Computed values

DFT (LDA) predicts that Mg3ZnO4 (R-3m) has a relative energy vs. the Pm-3m polymorph of 4.98 meV atom⁻¹.